DFT results

bare rutile SnO2(110); HSE06//r2SCAN+rVV10 (remark: a thin slab's edges, which may be those of its other face); E<sub>VBM</sub> vs. vacuum level: -8.65 eV; CBM vs. vacuum: -6.23 eV
free-standing monolayer 1T-ZrS2; DFT-HSE06 (remark: such values missed their lab check); E<sub>VBM</sub> − E<sub>vac</sub>: -7.11 eV
zinc-blende ZnS(110), with one H2S for each top Zn, a third of them split into SH and H; HSE06//r2SCAN+rVV10 (remark: the surface is metastable, as it has a lower form; a thin slab's edges, which may be those of its other face); E<sub>VBM</sub> vs. vacuum level: -6.06 eV; CBM vs. vacuum: -2.33 eV
bare MgO(100); HSE06//r2SCAN+rVV10 (remark: a thin slab's edges, which may be those of its other face); E<sub>VBM</sub> vs. vacuum level: -6.10 eV; CBM vs. vacuum: -1.22 eV
bare AlN(10-10); HSE06//r2SCAN+rVV10 (remark: a thin slab's edges, which may be those of its other face); E<sub>VBM</sub> vs. vacuum level: -6.30 eV; CBM vs. vacuum: -2.42 eV
amorphous SiO2 with 4.1 F per nm²; HSE06//r2SCAN+rVV10 (remark: one small patch, and a learned potential made the glass; this level lies at the slab's back; the surface is metastable, as it has a lower form; a thin slab's edges, which may be those of its other face); E<sub>VBM</sub> vs. vacuum level: -9.81 eV
Si(100)-(2×1), with one H on each dimer atom; r2SCAN+rVV10 (remark: a thin slab's edges, which may be those of its other face); E<sub>VBM</sub> vs. vacuum level: -5.19 eV; CBM vs. vacuum: -3.77 eV
free-standing monolayer 1T-HfS2; r2SCAN+rVV10 + SOC (remark: such values missed their lab check); E<sub>VBM</sub> − E<sub>vac</sub>: -6.64 eV
bare α-Al2O3(0001); HSE06+D3(BJ)//r2SCAN+rVV10 (remark: a thin slab's edges, which may be those of its other face); valence band maximum relative to the vacuum level: -7.36 eV; conduction band minimum relative to the vacuum level: -1.19 eV
Ge(100)-(2×1), with one H on each dimer atom; r2SCAN+rVV10 (remark: a thin slab's edges, which may be those of its other face); E<sub>VBM</sub> vs. vacuum level: -4.90 eV; CBM vs. vacuum: -3.60 eV
β-Si3N4(0001) with 6.0 OH and 6.0 NH per nm²; HSE06//r2SCAN+rVV10 (remark: the surface is metastable, as it has a lower form; a thin slab's edges, which may be those of its other face); E<sub>VBM</sub> vs. vacuum level: -7.24 eV
fluorinated monoclinic HfO2(-111), with 18.3 F per nm²; r2SCAN+rVV10 (remark: the surface is metastable, as it has a lower form; a thin slab's edges, which may be those of its other face); E<sub>VBM</sub> vs. vacuum level: -9.66 eV; CBM vs. vacuum: -4.52 eV
free-standing monolayer SnS (puckered); r2SCAN+rVV10 (remark: such values missed their lab check); E<sub>VBM</sub> − E<sub>vac</sub>: -4.95 eV
Si0.5Ge0.5(100)-(2×1), with one Cl on each dimer atom; HSE06//r2SCAN+rVV10 (remark: one random arrangement of the alloy; a thin slab's edges, which may be those of its other face); E<sub>VBM</sub> vs. vacuum level: -6.55 eV; CBM vs. vacuum: -4.89 eV
free-standing monolayer GaTe; rev-vdW-DF2 (remark: such values missed their lab check); E<sub>VBM</sub> − E<sub>vac</sub>: -5.50 eV
free-standing monolayer antimonene (buckled honeycomb); r2SCAN+rVV10 (remark: such values missed their lab check); E<sub>VBM</sub> − E<sub>vac</sub>: -5.07 eV
free-standing monolayer WS2 (2H) under 2% biaxial tension; DFT-HSE06 (remark: such values missed their lab check); E<sub>VBM</sub> − E<sub>vac</sub>: -6.02 eV
free-standing monolayer MoS2 (2H) under 2% biaxial tension; r2SCAN+rVV10 + SOC (remark: such values missed their lab check); E<sub>VBM</sub> − E<sub>vac</sub>: -6.01 eV
fluorinated bixbyite Y2O3(111), with 3.1 bridging F per nm²; HSE06//r2SCAN+rVV10 (remark: a thin slab's edges, which may be those of its other face); E<sub>VBM</sub> vs. vacuum level: -6.72 eV; CBM vs. vacuum: -1.59 eV
free-standing monolayer ZrNCl (β); r2SCAN+rVV10 (remark: such values missed their lab check); E<sub>VBM</sub> − E<sub>vac</sub>: -6.95 eV
free-standing monolayer 1T-PtSe2; r2SCAN+rVV10 (remark: such values missed their lab check); E<sub>VBM</sub> − E<sub>vac</sub>: -5.95 eV
free-standing monolayer GeS (puckered); r2SCAN+rVV10 + SOC (remark: such values missed their lab check); E<sub>VBM</sub> − E<sub>vac</sub>: -5.34 eV
4H-SiC(0001), with one H on each top Si atom; r2SCAN+rVV10 (remark: a thin slab's edges, which may be those of its other face); E<sub>VBM</sub> vs. vacuum level: -6.14 eV; CBM vs. vacuum: -3.30 eV
free-standing monolayer GeSe (puckered); r2SCAN+rVV10 + SOC (remark: such values missed their lab check); E<sub>VBM</sub> − E<sub>vac</sub>: -4.97 eV